DFT results

O vacancy near the monoclinic-HfO₂(001)/amorphous-SiO₂ interface, site 1.7 Å inside monoclinic HfO₂, counted from interface 2, coordinated to 3 Hf by HSE06 (remark: one site in one model) -> net spin magnetic moment in charge state 0 0.00 μ_B, smallest Hf-Hf interatomic distance across the vacant site (charge state 0) 3.42 angstrom
amorphous indium-gallium oxide (1:1 In:Ga), In atom (bonded to 6 O and 1 H; to 6 O without the defect; 2.33 Å from the defect) at interstitial H (charge -1; as H on metal; nearest metals In at 1.9 Å, In at 2.3 Å, In at 2.7 Å, In at 3.2 Å and Ga at 3.4 Å) by LAK on r²SCAN geometries (remark: such values missed their lab check, which had only other elements; a learned potential made the glass; usually not the lowest form at this charge) -> ¹¹⁵In C_Q -176 MHz
Zn and Si co-doped wurtzite Al₀.₆₇Sc₀.₃₃N (4.17% and 4.17% of cation sites, respectively), zero stress, one Al₂₈Sc₁₆Si₂Zn₂N₄₈ special quasirandom structure (SQS), single-domain by LDA (remark: the same calculation in r2SCAN+rVV10 missed its lab check) -> piezoelectric coefficient d33 32.6 pm/V, piezoelectric coefficient d31 -11.7 pm/V, piezoelectric coefficient d15 -2.9 pm/V, d33,f (clamped film, along c) 15.00 pm/V
4H-SiC in P6₃mc, hexagonal, cobalt incorporated on the silicon sublattice (CoSi), 4H polytype, charge -2, spin 3/2, on the hexagonal site of Si, about C3v symmetry, nucleus: Co with 4 C at 2.02 to 2.03 Å, part of the defect and with the most spin by DD-PBE0 on HSE06 geometries (remark: transition-metal guests' couplings missed their lab check; the orbital term is left out, and may be large) -> isotropic hyperfine coupling constant of ⁵⁹Co -77.1 MHz, ⁵⁹Co dipolar hyperfine term A_dip (A∥ = A_iso + 2A_dip) -1.55 MHz
SiHCl* -> SiH* + Cl* on PtSi(011) with Si termination, in the b < a < c setting by rev-vdW-DF2 (remark: this method missed its lab check) -> activation energy (Ea) relative to the adsorbed reactant state 0.39 eV
amorphous 5:1:3 indium-gallium-zinc oxide, Zn atom (bonded to 3 O; to 4 O without the defect; 1.73 Å from the defect) at an O vacancy (charge 0; the missing O was bonded to 1 Ga and 2 Zn; nearest metals Ga at 1.6 Å, Zn at 1.7 Å, Zn at 1.7 Å, Zn at 3.0 Å and Zn at 3.2 Å) by LAK on r²SCAN geometries (remark: such values missed their lab check; a learned potential made the glass; the sign means little, as η is near 1) -> ⁶⁷Zn C_Q 9.8 MHz
gas-phase dissociative electron attachment e⁻ + Ti(NH2)2(NMe2) → Ti(NH2)2⁻ + NMe2 by CCSD(T)//ωB97X-D3(BJ) (remark: not checked against measurements; spin-contaminated) -> thermodynamic threshold (T = 0 K) 3.33 eV
bare Cu(111), reaction Et2S2 → C2H5S* + C2H5S* (Et2S2 = diethyl disulfide), 0.88 nm² cell, gas at 10 Pa by transition-state theory on r²SCAN+rVV10 (remark: this method missed its lab check on sticking probabilities; crowded by its periodic images) -> log10(r_net / s⁻¹) per site at 150 °C, competing reactions neglected 4.4, log10(r_net / s⁻¹) per site at 250 °C, competing reactions neglected 4.3, log10(r_net / s⁻¹) per site at 350 °C, competing reactions neglected 4.3, log10(r_net / s⁻¹) per site at 450 °C, competing reactions neglected 4.2
amorphous InGaZnO₄ with one added Ba atom, midgap Fermi level by DD-PBE0 on r²SCAN geometries (remark: not checked against measurements; a learned potential made the glass) -> preferred charge state 2 e
the gas-phase dissociative ionization e⁻ + AlHCl2 → AlHCl⁺ + Cl + 2 e⁻ by CCSD(T)//ωB97X-D3(BJ) (remark: not checked against measurements) -> thermodynamic threshold (T = 0 K) 12.48 eV
a free-standing (100) film of 8 cation layers cut from antipolar orthorhombic (Pbca) ZrO2, indexed on a 10.1 × 5.3 × 5.1 Å cell, bare by HSE06 on r²SCAN+rVV10 geometries (remark: not checked against measurements; the k-mesh can miss a band edge) -> mean ionization potential (IP) of the top and bottom surfaces 8.11 eV, E_vac − E_CBM averaged over both faces 2.96 eV, calculated energy band gap (counting any surface states) 5.2 eV
2H-MoSe2 (P63/mmc) with Nb on 3.12% of the Mo sites (5.0×10²⁰ cm⁻³), bulk layered crystal, periodic array of neutral dopants, at the undoped r2SCAN+rVV10 lattice, no spin-orbit coupling by r²SCAN on r²SCAN+rVV10 geometries (remark: the same calculation in HSE06 missed its lab check) -> hole optical effective mass along c from the rigid bands of the pristine host at equal carrier density 1.41 m0, hole optical effective mass perpendicular to c from the rigid bands of the pristine host at equal carrier density 0.870 m0
TiN(111), with a full layer of O in the places of the next N, and H on one O in three, bis(cyclopentadienyl)cobalt adsorbed, 0.93 nm² cell by transition-state theory on rev-vdW-DF2//r²SCAN+rVV10 (remark: not checked against measurements) -> Arrhenius activation energy for molecular desorption (250 °C) 0.78 eV, log10 k_des (k_des in s⁻¹) for desorption of the intact molecule at 150 °C 8.5, log10 k_des (k_des in s⁻¹) for desorption of the intact molecule at 250 °C 10.3, log10 k_des (k_des in s⁻¹) for desorption of the intact molecule at 350 °C 11.4, log10 k_des (k_des in s⁻¹) for desorption of the intact molecule at 450 °C 12.3
anatase TiO₂ in I4₁/amd, tetragonal, hydrogen interstitial (Hᵢ), charge +1, atom: Ti with 6 O at 1.90 to 2.18 Å, 2.6 Å from the defect by HSE06 ΔSCF on r²SCAN geometries (remark: such values missed their lab check, which had only other elements) -> Ti 2p core-level shift relative to the perfect crystal 0.16 eV
(101) facet of SiO₂ (α-cristobalite) terminated by NH₂ at an areal density of 4.9 nm⁻², band of the C-H stretch of CH2 bonded to C and N (the lower in wavenumber of 2 such; 5 modes per cell) at the reacting site after the step N-H* + Hf(NEtMe)4 → N-Hf(NEtMe)3* + HNEtMe, 1.6 nm² surface cell by r²SCAN+rVV10 (remark: such values missed their lab check in r2SCAN+rVV10; one of several forms of this termination; the product may have lower forms) -> intensity-weighted ⟨ν̃_harm⟩ 2919 cm^-1, 0→1 transition wavenumber (Morse oscillator estimate) 2779 cm^-1, harmonic frequency ω of the deuterated analog (D for H) 2140 cm^-1
amorphous 4:1:1 indium-gallium-zinc oxide, Ga atom (bonded to 4 O; to 5 O without the defect; 3.37 Å from the defect) at an O vacancy (charge +2; the missing O was bonded to 3 In and 1 Ga; nearest metals Ga at 1.6 Å, In at 2.1 Å, In at 2.5 Å, In at 2.8 Å and In at 3.3 Å) by r2SCAN (remark: such values missed their lab check; a learned potential made the glass) -> ⁷¹Ga C_Q 23.5 MHz, EFG asymmetry parameter η 0.51
breakdown of CCHCHCC already adsorbed on Al/Co-terminated CoAl(110) into CHCC* and CHC* by RPBE//rev-vdW-DF2 (remark: not checked against measurements) -> reaction energy relative to isolated adsorbed species, without coadsorbate interactions 1.35 eV
gaseous GeCl2Br2, name: dibromodichlorogermane by binary-encounter-Bethe (BEB) theory on Hartree-Fock orbitals with an ωB97M-V threshold (remark: not checked against measurements) -> σ_max (total electron-impact ionization) 15.9 Å², electron energy at the peak of the ionisation cross section 67 eV
a-ZrO₂-coated a-Al₂O₃, O atom (bonded to 1 Al at 1.82 Å and 2 Zr at 2.05 to 2.18 Å; 1.7 Å from the defect's centre; 1.3 Å into the amorphous ZrO2 from the interface) at an O vacancy (charge +1; spin moment 1 μB; 1.7 Å into the amorphous ZrO2 from the interface) in a stack by PBEsol ΔSCF on HSE06 geometries (remark: atoms' shifts narrowly missed their lab check; one small model of the interface; includes a wider rearrangement of the stack; the carrier is trapped on other atoms nearby) -> O 1s binding energy shift due to initial-state effects, relative to the line averaged over the interior of the amorphous ZrO₂ before the defect is introduced 0.10 eV, O 1s CLS, screening part (ref. mean line inside defect-free a-ZrO₂) 0.25 eV
aqueous oxidation of the Si-Sb bond of SiH2(OH)-SbH2 (a cluster model of antimony-doped silicon) by HO2⁻, 3 more waters included explicitly, 1 mol dm⁻³ etchant, oxidation proceeds stepwise by PBE0-D3(BJ)/SMD//B3LYP-D4 (remark: this method missed its lab check) -> activation free energy at 25 °C (largest rise from the reactants or any earlier minimum) 40.2 kJ mol⁻¹, log10 of the Eyring rate constant per bond (s⁻¹) at 25 °C and 1 M etchant 5.8
bimolecular gas-phase insertion step SiH₂ + MoO₂Br₂ → MoO₂(SiH₂Br)Br by r²SCAN-D4//ωB97X-D3(BJ) (remark: the same calculation in ωB97M-V missed its lab check on activation energies) -> relative enthalpy ΔH of the singlet TS in step 2 of 2 at 298 K (separated reactants as zero) -177.8 kJ mol⁻¹
monoclinic (P21/c) ZrO2 with Cd on 3.12% of the cation sites and compensating vacancies on 1.56% of the O sites, stress-free, one quasi-random Zr31CdO63 cell by r²SCAN+rVV10 (remark: not checked against measurements) -> energy relative to the polar orthorhombic Pca2_1 phase -32.7 meV per formula unit
Ru(0001) with adsorbed O₂ by r²SCAN+rVV10//rev-vdW-DF2 (remark: the same calculation in rev-vdW-DF2 missed its lab check; some starts fell apart, so it may be short-lived) -> Ead (negative = bound) -0.82 eV, formation energy with H₂O(g) and H₂(g) as reference states 4.15 eV
TiSi₂ in Fddd, orthorhombic, silicon vacancy (VSi), lattice parameters ordered a < b < c by r²SCAN + dilute-defect thermodynamics (remark: not checked against measurements) -> low-T effective defect formation energy, E_f^eff, for the on-stoichiometry crystal 2.47 eV